Computed values

formula, space group, system, method, remark, result
Cr4Ga (101) surface, "I4/m, tetragonal", 7.9 Å thick layer, TM, -, average DOS within approximately ±0.2 eV of the Fermi level 0.738 states/eV per atom
SrZn2Ge2, P4/nmm, "(100) surface, 4.3 Å film", PBEsol, doubtful, average DOS within approximately ±0.2 eV of the Fermi level 0.558 states/eV per atom
Mg2LaZn2Sn2 (11-20) surface, "R-3m, rhombohedral", 9.4 Å thick layer, r2SCAN, -, average DOS within approximately ±0.2 eV of the Fermi level 0.377 states/eV per atom
AuAl8 (001) surface, "I4/mmm, tetragonal", 6.0 Å thick layer, r2SCAN, doubtful, average DOS within approximately ±0.2 eV of the Fermi level 0.396 states/eV per atom
InSn5 (010) surface, "Cmmm, orthorhombic", 7.2 Å thick layer, r2SCAN, doubtful, average DOS within approximately ±0.2 eV of the Fermi level 0.748 states/eV per atom
Sc3Rh (010) surface, "Pnma, orthorhombic", 4.2 Å thick layer, HSE12s, -, average DOS within approximately ±0.2 eV of the Fermi level 0.710 states/eV per atom
CaMgAuAl (110) surface, "C2/m, monoclinic", 8.1 Å thick layer, PBEsol, -, average DOS within approximately ±0.2 eV of the Fermi level 0.713 states/eV per atom
TaCrN (10-10) surface, "P31m, trigonal", 17.5 Å thick layer, LDA, -, average DOS within approximately ±0.2 eV of the Fermi level 0.766 states/eV per atom
Co3Pt4Ni2, -, "(100) film, about 8 Å thick (on the ordered crystal's own axes), with Al for the outermost Pt", r2SCAN, -, average DOS within approximately ±0.2 eV of the Fermi level 0.676 states/eV per atom; spin polarisation near the Fermi level -47.36 %; highest spin moment of any atom 2.159 μB
Ba3Pd7In2, C2/m, "(100) surface, 14.0 Å film", r2SCAN, -, average DOS within approximately ±0.2 eV of the Fermi level 0.476 states/eV per atom
NiSe, "R-3m, rhombohedral", "atomically thin sheet, 2L", HSE06+D3(BJ), -, average DOS within approximately ±0.2 eV of the Fermi level 0.549 states/eV per atom
Co2PdNi, P-6m2, -, HISS, -, average DOS within approximately ±0.2 eV of the Fermi level 0.270 states/eV per atom; spin polarisation near the Fermi level -23.17 %; highest spin moment of any atom 2.205 μB
fcc RuH (001) surface, -, 11.9 Å thick layer, HSE06, -, average DOS within approximately ±0.2 eV of the Fermi level 0.460 states/eV per atom
Y4ScAs5 (100) surface, "I4/m, tetragonal", 9.0 Å thick layer, PBEsol, -, average DOS within approximately ±0.2 eV of the Fermi level 0.078 states/eV per atom
Mg3Y3CuGe2 (10-10) surface, "P-62m, hexagonal", 18.6 Å thick layer, HSE06, -, average DOS within approximately ±0.2 eV of the Fermi level 0.306 states/eV per atom
AgCuZn2 (100) surface, "I-4m2, tetragonal", 3.7 Å thick layer, HSE06, doubtful, average DOS within approximately ±0.2 eV of the Fermi level 0.392 states/eV per atom
Pd4Au3In2 (100) surface, "C2/m, monoclinic", 8.3 Å thick layer, MVS, -, average DOS within approximately ±0.2 eV of the Fermi level 0.420 states/eV per atom
Ba2Ir2BGe2, C2/m, "(010) surface, 4.3 Å film", PBEsol, doubtful, average DOS within approximately ±0.2 eV of the Fermi level 0.376 states/eV per atom
D019 MoIr3 (10-10) surface, -, 14.2 Å thick layer, r2SCAN, -, average DOS within approximately ±0.2 eV of the Fermi level 0.716 states/eV per atom
Hf2GaC (11-20) surface, "R-3m, rhombohedral", 8.1 Å thick layer, r2SCAN+SOC, -, average DOS within approximately ±0.2 eV of the Fermi level 0.500 states/eV per atom
ZrB2, -, "thin (10-11)-oriented layer, roughly 13 Å in thickness, outermost Zr sites occupied by Ti", HSE06, -, average DOS within approximately ±0.2 eV of the Fermi level 0.168 states/eV per atom
RuIrO4 (110) surface, "I41md, tetragonal", 11.2 Å thick layer, HSE06, -, average DOS within approximately ±0.2 eV of the Fermi level 0.380 states/eV per atom
Au5Cu4Ga2 (100) surface, "C2/m, monoclinic", 12.8 Å thick layer, r2SCAN, -, average DOS within approximately ±0.2 eV of the Fermi level 0.310 states/eV per atom
TiPdIn, "P63/mmc, hexagonal", -, HSE06, -, average DOS within approximately ±0.2 eV of the Fermi level 0.565 states/eV per atom
In5Te2SeS2 (11-20) surface, "R-3m, rhombohedral", 6.2 Å thick layer, rev-vdW-DF2, -, average DOS within approximately ±0.2 eV of the Fermi level 0.225 states/eV per atom
SrZnGa2, Cmcm, -, PBEsol, -, average DOS within approximately ±0.2 eV of the Fermi level 0.365 states/eV per atom
In2Ga2N3As, "R3m, rhombohedral", -, r2SCAN, -, average DOS within approximately ±0.2 eV of the Fermi level 0.063 states/eV per atom
SrPt2Ge, "P63/mmc, hexagonal", -, r2SCAN+SOC, -, average DOS within approximately ±0.2 eV of the Fermi level 0.454 states/eV per atom
Ru3Ir2NiAl2, -, "thin (110)-oriented layer, thickness ≈ 8 Å, indices referred to the ordered cell, Ti substituted for the outermost Al", r2SCAN, -, average DOS within approximately ±0.2 eV of the Fermi level 0.820 states/eV per atom
TiWO3, "C2/m, monoclinic", -, r2SCAN+D3(BJ), -, average DOS within approximately ±0.2 eV of the Fermi level 0.559 states/eV per atom
In2AlSb3, Pmmn, "(100) surface, 10.0 Å film", PBEsol, -, average DOS within approximately ±0.2 eV of the Fermi level 0.361 states/eV per atom
ScPt5Zn4, P4/mmm, "(110) surface, 4.1 Å film", r2SCAN+SOC, -, average DOS within approximately ±0.2 eV of the Fermi level 0.430 states/eV per atom